Calculations on an O interstitial in ferroelectric orthorhombic HfO₂ (charge -1, spin 1/2, about C1 symmetry, nucleus: Hf with 8 O at 2.05 to 2.32 Å, 4.31 Å from the atom with the most spin) with PBEsol on HSE06 geometries (remark: this charge is never the stable one; the electron may be partly the host's own; the isotropic part lacks core polarization) yield an isotropic ¹⁷⁷Hf hyperfine coupling a of 8.46 MHz and an axial ¹⁷⁷Hf hyperfine coupling b (A∥ = a + 2b) of 4.14 MHz.